Calculated properties

Compound & System & Functional & Remark & Anisotropic ¹⁹³Ir hyperfine constant b (A∥ = a + 2b) [MHz] \\
\hline
beta-Si$_{3}$N$_{4}$ & iridium substituting for silicon (Ir$_\text{Si}$), charge -2, spin 1/2, about C1 symmetry, nucleus: Ir with 5 N at 2.01 to 2.43 Å, part of the defect and with the most spin & HSE06 hybrid DFT & transition-metal guests' couplings missed their lab check; the ground state is unsure; the orbital term is left out, and may be large; the isotropic part lacks core polarization; in a test radical the isotropic part was over 25% off the all-electron value & 25.5 \\
4H-SiC & iridium substituting for silicon (Ir$_\text{Si}$), 4H polytype, charge 0, spin 1/2, on the hexagonal site of Si, about Cs symmetry, nucleus: Ir with 4 C at 1.99 to 2.05 Å, part of the defect and with the most spin & PBEsol on HSE06 geometries & transition-metal guests' couplings missed their lab check; the orbital term is left out, and may be large; the isotropic part lacks core polarization & 22.6 \\